Simulation summary

Pd [#225], in shear on (111) along [1-10], other stresses relaxed; RPBE; τ_true(γ = 17.5%): 2.00 GPa; τ_true(γ = 18.4%): 1.96 GPa; τ_true(γ = 19.2%): 1.89 GPa; τ_true(γ = 21%): 1.69 GPa
MoSi2 [I4/mmm], C11b structure, in shear on (010) along [100], other stresses relaxed; DFT-PBEsol; τ_true(γ = 1.4%): 2.82 GPa; τ_true(γ = 3.5%): 7.01 GPa; τ_true(γ = 7%): 13.8 GPa; τ_true(γ = 10.5%): 20.0 GPa; τ_true(γ = 14%): 25.3 GPa
Ru [#194], under a constant hydrostatic pressure of 8 GPa, in shear on (0001) along [1-100], other stresses relaxed, stress and strain counted from the hydrostatic state; DFT-PBEsol; τ_true(γ = 17.5%): 10.9 GPa
SiC [#186], 4H polytype, in shear on (11-22) along [11-2-3], other stresses relaxed; RPBE; τ_true(γ = 21%): 39.5 GPa; τ_true(γ = 24.5%): 45.0 GPa; τ_true(γ = 28%): 49.2 GPa; τ_true(γ = 29.8%): 50.8 GPa; τ_true(γ = 31.5%): 51.2 GPa; τ_true(γ = 32.4%): 50.4 GPa
Ir [#225], in shear on (111) along [1-10], other stresses relaxed; RPBE; τ_true(γ = 1.4%): 2.65 GPa; τ_true(γ = 3.5%): 6.61 GPa; τ_true(γ = 7%): 12.7 GPa; τ_true(γ = 10.5%): 17.5 GPa
MgO [#225], in shear on (111) along [1-10], other stresses relaxed; DFT-PBEsol (remark: past the first instability in r2SCAN); τ_true(γ = 17.5%): 15.8 GPa; τ_true(γ = 21%): 17.1 GPa; τ_true(γ = 24.5%): 17.8 GPa; τ_true(γ = 28%): 17.9 GPa; τ_true(γ = 31.5%): 17.4 GPa
Al [Fm-3m], in shear on (111) along [1-10], other stresses relaxed; DFT-PBEsol; τ_true(γ = 1.4%): 0.42 GPa; τ_true(γ = 3.5%): 1.05 GPa; τ_true(γ = 7%): 2.09 GPa; τ_true(γ = 10.5%): 2.89 GPa; τ_true(γ = 14%): 3.42 GPa
TiN [#225], in shear on (001) along [110], other stresses relaxed; DFT-r2SCAN; τ_true(γ = 21%): 33.3 GPa; τ_true(γ = 24.5%): 35.8 GPa; τ_true(γ = 28%): 36.4 GPa; τ_true(γ = 31.5%): 35.2 GPa
Cu [#225], in shear on (001) along [100], other stresses relaxed; DFT-r2SCAN; τ_true(γ = 12.2%): 6.92 GPa
Si [Fd-3m], ordered alloy with Ga on 1 of 16 Si sites, neutral Si15Ga cell of symmetry F-43m, in shear on (111) along [11-2], other stresses relaxed; DFT-r2SCAN; τ_true(γ = 42%): 8.35 GPa; τ_true(γ = 45.5%): 7.98 GPa
Fe [#229], in shear on (110) along [1-11], other stresses relaxed; DFT-PBEsol (remark: functionals differ widely for this metal); τ_true(γ = 1.4%): 1.26 GPa; τ_true(γ = 3.5%): 3.08 GPa; τ_true(γ = 7%): 5.85 GPa; τ_true(γ = 10.5%): 8.02 GPa; τ_true(γ = 14%): 9.12 GPa; τ_true(γ = 17.5%): 9.62 GPa
Mo [#229], in shear on (112) along [11-1], other stresses relaxed; RPBE (remark: past the first instability in r2SCAN); τ_true(γ = 28%): 19.0 GPa; τ_true(γ = 31.5%): 19.8 GPa; τ_true(γ = 35%): 20.4 GPa; τ_true(γ = 38.5%): 20.1 GPa; τ_true(γ = 42%): 18.1 GPa
HfO2 [P21/c], baddeleyite structure, axes a < b < c, β = 100°, in shear on (101) along [010], other stresses relaxed; RPBE; τ_true(γ = 14%): 8.01 GPa
AlN [P63mc], ordered alloy with Ga on 1 of 8 Al sites, wurtzite structure, neutral Al7GaN8 cell of symmetry P3m1, in shear on (10-10) along [-12-10], other stresses relaxed; DFT-PBEsol; τ_true(γ = 1.4%): 1.67 GPa; τ_true(γ = 3.5%): 4.14 GPa; τ_true(γ = 7%): 8.01 GPa; τ_true(γ = 10.5%): 11.4 GPa; τ_true(γ = 14%): 14.2 GPa; τ_true(γ = 17.5%): 16.1 GPa
WSi₂ [#139], C11b structure, in shear on (013) along [100], other stresses relaxed; RPBE; τ_true(γ = 1.4%): 2.74 GPa; τ_true(γ = 3.5%): 6.80 GPa; τ_true(γ = 7%): 13.1 GPa; τ_true(γ = 10.5%): 18.6 GPa; τ_true(γ = 14%): 23.0 GPa; τ_true(γ = 17.5%): 25.8 GPa
AlRu [#221], under a constant hydrostatic pressure of 4 GPa, in shear on (110) along [001], other stresses relaxed, stress and strain counted from the hydrostatic state; DFT-PBEsol (remark: past the first instability in r2SCAN); τ_true(γ = 21%): 19.8 GPa; τ_true(γ = 24.5%): 19.8 GPa; τ_true(γ = 28%): 19.4 GPa
NiSi [#62], MnP-type structure, axes b < a < c, in shear on (010) along [001], other stresses relaxed; DFT-r2SCAN (remark: not well converged with the k-mesh, so an early peak may not be real); τ_true(γ = 12.2%): 9.74 GPa; τ_true(γ = 14%): 9.08 GPa
GaN [#186], wurtzite structure, in shear on (11-22) along [11-2-3], other stresses relaxed; DFT-r2SCAN; τ_true(γ = 21%): 21.8 GPa; τ_true(γ = 23.2%): 22.3 GPa; τ_true(γ = 24.5%): 22.2 GPa; τ_true(γ = 26.2%): 21.4 GPa; τ_true(γ = 28%): 18.5 GPa
SiO2 [P3121], α-quartz structure, in shear on (0001) along [-12-10], other stresses relaxed; RPBE (remark: the structure may change to another form before the highest stress; the indices depend on the axes' setting, which may be turned 180° about c from the usual one; past the first instability in r2SCAN); τ_true(γ = 31.5%): 12.0 GPa
GaAs [#216], under a constant hydrostatic pressure of 4 GPa, in shear on (111) along [11-2], other stresses relaxed, stress and strain counted from the hydrostatic state; RPBE; τ_true(γ = 21%): 4.60 GPa; τ_true(γ = 24.5%): 4.84 GPa; τ_true(γ = 28%): 4.90 GPa; τ_true(γ = 31.5%): 4.84 GPa; τ_true(γ = 35%): 4.66 GPa
InP [#216], periodically ordered alloy containing 1 C_In per 8 In lattice sites, neutral In7CP8 cell of symmetry F-43m, in shear on (111) along [11-2], other stresses relaxed; DFT-PBEsol; τ_true(γ = 1.4%): 0.27 GPa; τ_true(γ = 3.5%): 0.65 GPa; τ_true(γ = 7%): 1.20 GPa; τ_true(γ = 10.5%): 1.61 GPa; τ_true(γ = 14%): 1.87 GPa; τ_true(γ = 16.1%): 1.92 GPa
TiSrO₃ [#221], cubic perovskite structure, in shear on (001) along [110], other stresses relaxed; RPBE (remark: in r2SCAN the structure is unstable, or nearly so, even before it's strained); τ_true(γ = 21%): 21.6 GPa; τ_true(γ = 24.5%): 24.4 GPa; τ_true(γ = 28%): 26.3 GPa; τ_true(γ = 31.5%): 27.1 GPa; τ_true(γ = 35%): 26.5 GPa; τ_true(γ = 38.5%): 25.0 GPa
CoSi₂ [#225], fluorite-type structure, in shear on (111) along [-1-12], other stresses relaxed; RPBE (remark: past the first instability in r2SCAN); τ_true(γ = 14%): 5.20 GPa; τ_true(γ = 17.5%): 6.26 GPa; τ_true(γ = 21%): 7.84 GPa; τ_true(γ = 24.5%): 9.85 GPa; τ_true(γ = 28%): 12.1 GPa; τ_true(γ = 31.5%): 14.5 GPa
ZrB2 [P6/mmm], AlB2-type structure, in shear on (10-10) along [0001], other stresses relaxed; RPBE (remark: past the peak, where the crystal may have given way); τ_true(γ = 28.4%): 26.6 GPa